First-principles data

HSE predicts that Cd$_{2}$Be$_{3}$S$_{3}$Se$_{2}$ (R3m) has a theoretical electronic band gap of 2.0 eV.